First-principles data

r2SCAN+rVV10 predicts that the (10-11) facet of Pb4Bi3 in No. 148 has a surface energy of 0.45 J/m².

DFT-r2SCAN predicts that the (2 1 1) facet of NiCuAl4 in No. 123 (no spin) has a surface energy of 1.47 J/m².

r2SCAN+rVV10 gives the (0001) facet of YInSe2 in No. 166 a surface energy of 0.23 J/m².

DFT-r2SCAN gives the (131) surface of Sc2Zr3N6 in C2/m a surface energy of 1.29 J/m².

DFT-r2SCAN gives the (2 3 0) facet of Sm11Rh4Hg9 in No. 65 a surface energy of 1.03 J/m².

r2SCAN+rVV10 predicts that the (0 0 1) facet of TiGeTe in No. 129 has a surface energy of 0.24 J/m².

r2SCAN+rVV10 predicts that the (11-20) facet of LiGa3SnP4 in No. 186 has a surface energy of 1.05 J/m².

r2SCAN+rVV10 gives the (02-21) facet of Sn2As in No. 164 a surface energy of 0.57 J/m².

r2SCAN+rVV10 gives the (100) surface of SiO(SeO3) in P21/c (remark: perhaps lowered by a distortion) a surface energy of 0.45 J/m².

DFT-r2SCAN gives the (01-11) facet of Li3Cu2Zn4 in No. 164 a surface energy of 1.02 J/m².

DFT-PBEsol gives the (0001) surface of SrCu2Ga in R-3m a surface energy of 0.84 J/m².

r2SCAN+rVV10 gives the (10-16) facet of ordered Mg0.5Cd0.5I2 in No. 164 a surface energy of 0.21 J/m².

DFT-r2SCAN predicts that the (1 1 1) facet of La13Bi11O24Se12 in No. 38 has a surface energy of 0.75 J/m².

r2SCAN+rVV10 predicts that the (1 0 0) facet of PbBi2Te4 in No. 15 (remark: may be polar) has a surface energy of 0.49 J/m².

DFT-r2SCAN gives the (0 0 1) facet of ordered SnAs1.5P0.5 in No. 44 a surface energy of 0.10 J/m².

DFT-r2SCAN predicts that the (101) surface of Bi8TiF6 in P1 (remark: perhaps lowered by a distortion) has a surface energy of 0.13 J/m².

DFT-PBEsol gives the (21-30) facet of hexagonal VSi2 a surface energy of 2.52 J/m².

DFT-r2SCAN gives the (2 0 -1) facet of V3W6Mo2 in No. 12 a surface energy of 3.60 J/m².

DFT-r2SCAN gives the (3 0 1) facet of Rb2GaAlSn4 in No. 4 a surface energy of 0.43 J/m².

DFT-r2SCAN predicts that the (0 1 2) facet of V3MoN4 in No. 42 has a surface energy of 2.92 J/m².

DFT-r2SCAN gives the (110) surface of BeSiP2 in Pna21 a surface energy of 1.06 J/m².

DFT-r2SCAN predicts that the (001) surface of Hf5BN4 in I4/m has a surface energy of 1.75 J/m².

DFT-r2SCAN predicts that the (112) surface of chalcopyrite ZnSnP2 in I-42d (remark: may be polar) has a surface energy of 1.01 J/m².

DFT-r2SCAN predicts that the (0 1 0) facet of Zr4O5N2 in No. 9 has a surface energy of 2.42 J/m².

r2SCAN+rVV10 predicts that the (1 1 2) facet of LiZnPSe4 in No. 82 has a surface energy of 0.47 J/m².

DFT-r2SCAN predicts that the (1 1 0) facet of PaTa2B3O12 in No. 2 has a surface energy of 0.71 J/m².

DFT-r2SCAN predicts that the (0 1 0) facet of ordered Sn0.125Ge0.875B3 in No. 8 (remark: may be polar) has a surface energy of 1.73 J/m².

DFT-r2SCAN predicts that the (11-20) facet of Sc4Zr2Tc3Al3 in No. 164 has a surface energy of 1.82 J/m².

r2SCAN+rVV10 gives the (0 0 1) facet of NaCdBS3 in No. 9 a surface energy of 0.39 J/m².

r2SCAN+rVV10 gives the (110) surface of Mg3As2 in Ia-3 a surface energy of 0.85 J/m².

DFT-r2SCAN gives the (10-13) facet of ordered W0.5Mo1.5N3 in No. 193 a surface energy of 2.32 J/m².

r2SCAN+rVV10 predicts that the (11-1) surface of Rb6PdGe4Cl24 in C2/m has a surface energy of 0.15 J/m².